First-principles data

Tl3Bi3USe8 in R-3m
functional: r²SCAN+rVV10
mean Bader charge (Tl): 0.57 e
mean Bader charge (Bi): 1.16 e
mean Bader charge (U): 1.97 e
mean Bader charge (Se): -0.89 e